{"compound": "Cs2O", "space_group": "R-3m", "experiment": "band gap 2.0 eV", "method": "hybrid DFT (HSE06)", "calculated E_gap [eV]": 1.56}
{"compound": "cubic K₂PtAt₆", "space_group": "#225", "method": "r2SCAN+rVV10", "cell volume per atom [Å3/atom]": 41.1}
{"compound": "cubic PtGaAl", "space_group": "#216", "method": "DFT (r2SCAN)", "solar absorptance of a flat surface [%]": 19, "plasmonic figure of merit −ε′/ε″ at 800 nm": 3.35, "R(800 nm) [%]": 91, "daylight transmittance at a film thickness of 10 nm [%]": 54}
{"compound": "cubic PtCdIn", "space_group": "#216", "method": "DFT (PBEsol)", "electrical resistivity at 300 K [micro-ohm cm]": 5.5}
{"compound": "monoclinic LiReO₄", "space_group": "#12", "method": "DFT (r2SCAN)", "ε_∞": 2.82, "frequency of the softest optical mode at the Brillouin-zone center [cm^-1]": -44, "maximum phonon frequency ω_max at Γ (with NAC) [cm^-1]": 1027}
{"compound": "tetragonal BiTh₂N₂", "space_group": "#139", "system": "wavelength: 633, thickness: 10", "method": "PBEsol, from the optical spectrum", "Drude plasma energy ħω_p [eV]": 3.92}
{"compound": "rhombohedral NbN", "space_group": "#166", "method": "DFT (PBEsol)", "net magnetic moment μ [μ_B/atom]": 0.00}
{"compound": "cubic DyAs", "space_group": "#225", "method": "DFT (r2SCAN)", "ρ_calc [g/cm3]": 8.07, "energy relative to competing phases [meV atom⁻¹]": -295, "DOS at the Fermi level [per eV per atom]": 0.08}
{"compound": "rhombohedral Sc₆Nb₂C₅", "space_group": "#166", "method": "r2SCAN+rVV10, from the Fermi surface", "average unscreened plasma frequency [eV]": 3.23}
{"compound": "monoclinic Li₂NiMnO₄", "space_group": "#10", "method": "a learned potential, quasi-harmonic to first order, on a structure that the potential relaxed and DFT didn't", "MLIP-predicted CLTE at T = 300 K, averaged over the three axes [10⁻⁶/K]": 15.2, "average linear CTE (300–1000 K, MLIP) [10⁻⁶/K]": 17.8, "Grüneisen parameter γ at 300 K (MLIP)": 1.61, "thermal pressure coefficient at 300 K from a machine-learning potential [MPa/K]": 5.87}
{"compound": "KBi", "space_group": "P212121", "method": "r2SCAN+rVV10", "formation enthalpy [eV/atom]": -0.47}
{"compound": "rhombohedral Th₂GeN₂Se₂", "space_group": "#166", "method": "r2SCAN+rVV10", "formation enthalpy [eV/atom]": -1.62}
{"compound": "hexagonal Ba₃Sr₂In₅Bi", "space_group": "#187", "method": "DFT (r2SCAN)", "calculated E_gap [eV]": 0.00}
{"compound": "orthorhombic Zn₃Se₂Br₂", "space_group": "#26", "method": "HSE06+D3", "cell volume per atom [Å3/atom]": 25.0}
{"compound": "MoTe4Br", "space_group": "P-1", "method": "r2SCAN+rVV10", "net magnetic moment μ [μ_B/atom]": 0.00}
{"compound": "cubic RbPt₂", "space_group": "#227", "method": "DFT (r2SCAN)", "formation enthalpy [eV/atom]": -0.12}
{"compound": "GaSe", "space_group": "P-3m1", "experiment": "GaSe (phase not stated): electronic permittivity 7.443 (high frequency)", "method": "r2SCAN+rVV10 with independent particles and HSE06's gap", "independent-particle electronic dielectric constant": 7.18, "polarization anisotropy of the absorption onset [eV]": 1.27, "theoretical maximum solar cell efficiency for a film 500 nm thick [%]": 20.8, "absorption coefficient at 589 nm [per μm]": 1.23}
{"compound": "rhombohedral Hg₃SnF₆", "space_group": "#148", "method": "hybrid DFT (HSE06)", "calculated E_gap [eV]": 2.84}
{"compound": "CdP4", "space_group": "P21/c", "method": "DFT (r2SCAN)", "electron band mass [m₀]": 0.55}
{"compound": "cubic NaAsF₆", "space_group": "#201", "method": "r2SCAN, of the electrons alone, at long wavelengths", "optical birefringence": 0.000, "n": 1.348}
{"compound": "triclinic Y₂AsO₄(N₃)", "space_group": "#2", "method": "r2SCAN+rVV10", "formation enthalpy [eV/atom]": -1.98}
{"compound": "KNa2CuO2", "space_group": "C2/m", "method": "r2SCAN+rVV10", "ρ_calc [g/cm3]": 3.16, "cohesive energy per atom [eV/atom]": 3.42}
{"compound": "orthorhombic CsAgO", "space_group": "#63", "method": "DFT (r2SCAN)", "r2SCAN high-frequency relative permittivity": 3.53}
{"compound": "rhombohedral NaSeCN", "space_group": "#160", "method": "DFT (r2SCAN)", "net magnetic moment μ [μ_B/atom]": 0.00}
{"compound": "orthorhombic RuPdAs₄", "space_group": "#43", "method": "DFT (PBEsol)", "net magnetic moment μ [μ_B/atom]": 0.00}
{"compound": "hexagonal LiZnAl₃As₄", "space_group": "#186", "method": "HSE06+D3", "formation enthalpy [eV/atom]": -0.52}
{"compound": "tetragonal LaBiOS₂", "space_group": "#129", "method": "r2SCAN+rVV10", "ρ_calc [g/cm3]": 6.26, "cohesive energy per atom [eV/atom]": 5.14}
{"compound": "tetragonal Cs₂TeO₄", "space_group": "#91", "method": "DD-r2SCANH with spin-orbit coupling", "calculated E_gap [eV]": 5.75}
{"compound": "LiRh2P", "space_group": "Fm-3m", "method": "DFT (PBEsol)", "average linear CTE at 300 K from full quasi-harmonic PBEsol calculations [10⁻⁶/K]": 13.0, "proportion of the expansion from γ > 0 modes offset by γ < 0 modes at 300 K in PBEsol [%]": 0.0}
{"compound": "rhombohedral CsGeI₃", "method": "r2SCAN+rVV10 with independent particles and HSE06's gap", "independent-particle electronic dielectric constant": 6.83, "polarization anisotropy of the absorption onset [eV]": 0.27, "absorption coefficient at 589 nm [per μm]": 12.73}
{"compound": "tetragonal LiSn₂", "space_group": "#123", "system": "compare: mixture", "method": "RPBE against the same mixture", "E_RPBE(compound) − E_RPBE(competing-phase mixture) [meV atom⁻¹]": 26}
{"compound": "CsKSn2P2", "space_group": "P63/mmc", "method": "rev-vdW-DF2", "formation enthalpy [eV/atom]": -0.39}